DFT results

According to MGGAC, monoclinic SrBi2O4 (C2/m) has a calculated widest gap near the Fermi level of 3.418 eV and a calculated gap between filled and empty levels of 3.418 eV.

At the r²SCAN level, the (010) surface of TiRuSi (Pnma) (7.9 Å film) shows a surface energy of 2.64 J/m².